First-principles data

crystal, symmetry, theory, ε(0)
monoclinic ZrNbO3N, "P2_1, #4", HSE06, 22.4
SrHf(BO3)2, R-3, r2SCAN, 10.8
tetragonal Rb2ZrAs2, "P-4m2, #115", r²SCAN+rVV10, 13.1
triclinic MnTiSiO5, "P-1, #2", "r²SCAN+U, with HSE06's ε∞", 46.3
hexagonal NaNb3O5F6, "P6_322, #182", r²SCANh, 40.3
triclinic HgTi2O5, "P-1, #2", r²SCANh, 9.6
rhombohedral Li3LaTi2Nb2O12, "R3, #146", HSE06, 164.6
monoclinic MgAl2SiN4, "P2_1, #4", r2SCAN, 8.3